{"formula": "CO2-III", "sg": "Cmce", "xc": "HSE06", "computed band gap [eV]": 8.3}
{"formula": "As₃SbTe₆", "sg": "R3m", "xc": "r2SCAN+rVV10", "shear modulus [GPa]": 22, "Young's modulus [GPa]": 54}
{"formula": "Cu₂Te₃Ti", "sg": "C2/m", "xc": "r2SCAN+rVV10", "transmittance of daylight through a film 10 nm thick [%]": 31, "plasmonic quality −ε1/ε2 at 633 nm": 0.00, "reflectance at 633 nm [%]": 43, "contrast of the reflectance between polarisations at 633 nm [points]": 2, "redness a* less yellowness b*": -0.4}
{"formula": "AlInSb₂", "sg": "P-4m2", "xc": "G0W0 with spin-orbit coupling", "computed band gap [eV]": 1.2}
{"formula": "Ga₄HgSb₄Te", "sg": "R3m", "xc": "r2SCAN", "volume [Å³/atom]": 30}
{"formula": "AsBiCd", "sg": "R3m", "xc": "r2SCAN+rVV10", "volume [Å³/atom]": 26}
{"formula": "Cu2HgSiSe2S2", "sg": "C2", "xc": "r2SCAN", "net moment [μB/atom]": 0.0}
{"formula": "rock-salt ScS", "sg": "Fm-3m", "xc": "anisotropic Eliashberg theory in r2SCAN", "superconducting temperature by anisotropic Eliashberg theory in r2SCAN, with any correction for spin-orbit coupling [K]": 8.8}